We ran r²SCAN on Y substituting for Sr in Sr2SnO4 (P42/ncm) (1 in 8) and found that its lattice parameter along the a axis is 5.818 Å, its unit-cell parameter c is 12.47 Å, its ⟨d_NN⟩ (dopant site, 7-fold coordination) is 2.494 Å and its ΔV/V (per-atom volumes) is 1.323 %.
In the lab, In0.5Ga0.5As (alloy) shows a band gap of 0.8 eV (polycrystal, 100 K, direct, n = 5e16 to 2.5e18 cm-3, photoconductivity). We ran HSE06 on the neutral In vacancy (VIn) (site 2 of 2) in ordered In0.5Ga0.5As (No. 146) (supercell of 32 atoms) and found that its calculated widest DOS gap near the Fermi level E_F is 0.223 eV and its calculated energy of the lowest unoccupied state relative to the highest occupied state is 0.000 eV.
We ran r²SCAN on Mg3Pd12Al (No. 123) and found that its lattice parameter along the a axis is 3.930 Å and its unit-cell parameter c is 15.56 Å.
We ran r²SCAN+D3(BJ)-ATM on a nanosheet of InGa5Se5S (No. 8) (2-layer stack) and found that its m_h* (harmonic average over directions) is 3.731 m0.
We ran LDA on a nanosheet of Hf2PSe2 (No. 166) (thickness 1 layer) and found that its formation energy from the elements is -1.36 eV atom⁻¹.
We ran r²SCAN on A15 V3Pt (Pm-3n) and found that its average DOS within approximately ±0.4 eV of the Fermi level is 1.151 states/eV per atom, its G_VRH is 109.7 GPa, its E_VRH is 284.9 GPa, its single-crystal elastic constant C11 is 433.3 GPa, its single-crystal elastic constant C12 is 137.5 GPa and its single-crystal elastic constant C44 is 89.61 GPa.
When a neutral Hf vacancy (next to 2 Al and 8 Ge) in Hf4AlGe7 (C2) (48-atom cell, from the pure elements) is calculated with PBEsol, the energy of formation is 2.75 eV.
We ran r²SCAN+rVV10 on the (100) surface of Cr2MnZnF8 (C2/m) (10.2 Å film) (remark: not the ground state) and found that its magnetic moment per atom is 1.08 μB/atom.
We ran PBEsol on the (110) surface of Ti2TaNi (P4/mmm) (4.2 Å film) and found that its WF is 4.26 eV.
We ran HSE06 on Mn2TiSe4 (No. 2) and found that its magnetic moment per atom is 1.43 μB/atom.
When Na2FeSe2 (No. 72) is calculated with r²SCAN (remark: not the ground state), the largest single-site spin moment (m_max) is 3.398 Bohr magnetons.
When Ge substituting for Mn in Li2MnBr5 (Cm) (1 in 4) is calculated with HSE06 (remark: doubtful: it includes the strain energy of another functional's geometry), the substitution energy E_sub is 1.56 eV.